{"compound": "MoLi3O3F3", "space_group": "R3", "system": "(0001) biaxial strain, ε = +2%", "method": "PET-MAD-S 1.6+D3(BJ) (machine-learned potential)", "atomic volume [A^3/atom]": 10.3}
{"compound": "Ag4CuZn", "space_group": "C2/m", "method": "PBEsol", "atomic volume [A^3/atom]": 15.3}
{"compound": "MoWV2", "space_group": "Fm-3m", "method": "r2SCAN", "atomic volume [A^3/atom]": 14.3}
{"compound": "PdPtMg4Ge2", "space_group": "P-6m2", "method": "PBEsol", "atomic volume [A^3/atom]": 17.6}
{"compound": "AuBa2As", "space_group": "Fm-3m", "method": "HISS+SOC", "atomic volume [A^3/atom]": 31.8}
{"compound": "AlGa2P2As", "space_group": "Imm2", "method": "r2SCAN", "atomic volume [A^3/atom]": 21.1}
{"compound": "Ag3Au2", "space_group": "R-3m", "method": "PBEsol", "atomic volume [A^3/atom]": 16.7}
{"compound": "CuNi3", "space_group": "I4/mmm", "method": "PBEsol", "atomic volume [A^3/atom]": 10.6}
{"compound": "Pt5Tl", "space_group": "Cmmm", "method": "HISS", "atomic volume [A^3/atom]": 16.0}
{"compound": "Au2Ag2TeSe", "space_group": "Cmm2", "method": "MACE-MPA-0+D3(BJ) (machine-learned potential)", "atomic volume [A^3/atom]": 25.0}
{"compound": "Zn3CdTe4", "space_group": "P-43m", "method": "BLYP", "atomic volume [A^3/atom]": 33.3}
{"compound": "Co4CuAgAl2", "space_group": "Cmmm", "system": "+1.5% biaxial strain in the (001) plane", "method": "PBEsol", "atomic volume [A^3/atom]": 12.1}
{"compound": "HfRu2Al", "space_group": "R-3m", "method": "PET-OMat-S (machine-learned potential)", "atomic volume [A^3/atom]": 15.3}
{"compound": "InAl2P3", "space_group": "P6322", "system": "(10-10) biaxial strain, ε = -3.6%", "method": "GFN1-xTB (tight binding)", "atomic volume [A^3/atom]": 18.3}
{"compound": "AlScGa6O12", "space_group": "R-3", "method": "PBEsol", "atomic volume [A^3/atom]": 10.1}
{"compound": "In4RhIr3", "space_group": "Im-3m", "method": "r2SCAN", "atomic volume [A^3/atom]": 16.7}
{"compound": "Ga4As3Bi", "space_group": "P-43m", "method": "LDA", "atomic volume [A^3/atom]": 24.2}
{"compound": "Nb3TaAsP3", "space_group": "Pmm2", "method": "r2SCAN", "atomic volume [A^3/atom]": 16.3}
{"compound": "Ca2AuO2Br", "space_group": "R-3m", "system": "-3% biaxial strain in the (0001) plane", "method": "vdW-DF3-opt2", "atomic volume [A^3/atom]": 18.8}
{"compound": "SnPbS2", "space_group": "P-3m1", "method": "PBEsol", "atomic volume [A^3/atom]": 25.0}
{"compound": "HgGeS", "space_group": "P3m1", "method": "BEEF-vdW", "atomic volume [A^3/atom]": 30.0}
{"compound": "InSrCsI6", "space_group": "P312", "method": "r2SCAN+D3(BJ)", "atomic volume [A^3/atom]": 51.0}
{"compound": "SrBa5O2S4", "space_group": "C2/m", "method": "PBEsol", "atomic volume [A^3/atom]": 26.8}
{"compound": "stannite CdCu2GeSe4", "space_group": "I-42m", "system": "[100] axis strained uniaxially by +0.8%", "method": "HSE12s", "atomic volume [A^3/atom]": 23.5}